{"compound": "Sr2IrRhN2", "space_group": "Pmmm", "method": "PET-OMat-S (machine-learned potential)", "modulus of rigidity (Hill average) [GPa]": 49.54, "polycrystalline Young's modulus (Hill) [GPa]": 128.0, "Poisson's ratio from the Hill-averaged bulk and shear moduli": 0.292, "speed of sound (longitudinal, polycrystalline) [km s⁻¹]": 4.801, "isotropic aggregate VS [km s⁻¹]": 2.601, "θD from elastic constants [K]": 324.8}
{"compound": "LaAuPd2", "space_group": "R3m, rhombohedral", "method": "SevenNet-0 (machine-learned potential)", "modulus of rigidity (Hill average) [GPa]": 16.05, "polycrystalline Young's modulus (Hill) [GPa]": 45.16, "elastic constant C11 [GPa]": 132.7, "elastic constant C12 [GPa]": 89.33, "elastic constant C13 [GPa]": 61.36, "elastic constant C33 [GPa]": 81.60}
{"compound": "RbInO2", "space_group": "R-3m, rhombohedral", "method": "MACE-MPA-0 (machine-learned potential)", "modulus of rigidity (Hill average) [GPa]": 39.53, "polycrystalline Young's modulus (Hill) [GPa]": 101.0, "elastic constant C11 [GPa]": 151.8, "elastic constant C12 [GPa]": 64.21, "elastic constant C13 [GPa]": 33.08, "elastic constant C33 [GPa]": 125.9}
{"compound": "PbRu2O6", "space_group": "P-31m, trigonal", "method": "PBEsol", "modulus of rigidity (Hill average) [GPa]": 43.09, "polycrystalline Young's modulus (Hill) [GPa]": 112.4, "elastic constant C11 [GPa]": 224.2, "elastic constant C12 [GPa]": 126.7, "elastic constant C13 [GPa]": 60.32, "elastic constant C33 [GPa]": 81.44}
{"compound": "MgTiF6 (magnesium fluorotitanate)", "space_group": "Fm-3m, cubic", "method": "AM05", "modulus of rigidity (Hill average) [GPa]": 40.59, "polycrystalline Young's modulus (Hill) [GPa]": 104.0, "elastic constant C11 [GPa]": 193.0, "elastic constant C12 [GPa]": 22.52, "elastic constant C44 [GPa]": 23.44}
{"compound": "Zn3STe2", "space_group": "C222, orthorhombic", "method": "MACE-MPA-0 (machine-learned potential)", "modulus of rigidity (Hill average) [GPa]": 25.28, "polycrystalline Young's modulus (Hill) [GPa]": 65.96, "Poisson's ratio from the Hill-averaged bulk and shear moduli": 0.305, "speed of sound (longitudinal, polycrystalline) [km s⁻¹]": 3.997, "isotropic aggregate VS [km s⁻¹]": 2.118, "θD from elastic constants [K]": 245.2}
{"compound": "Li3BiSe3S", "space_group": "Cm, monoclinic", "method": "PET-MAD-S 1.6 (machine-learned potential)", "modulus of rigidity (Hill average) [GPa]": 10.94, "polycrystalline Young's modulus (Hill) [GPa]": 28.95, "Poisson's ratio from the Hill-averaged bulk and shear moduli": 0.323, "speed of sound (longitudinal, polycrystalline) [km s⁻¹]": 3.181, "isotropic aggregate VS [km s⁻¹]": 1.626, "θD from elastic constants [K]": 185.4}
{"compound": "MgCd3O4", "space_group": "P-43m, cubic", "method": "r2SCAN", "modulus of rigidity (Hill average) [GPa]": 22.78, "polycrystalline Young's modulus (Hill) [GPa]": 64.01, "elastic constant C11 [GPa]": 125.8, "elastic constant C12 [GPa]": 105.4, "elastic constant C44 [GPa]": 38.70}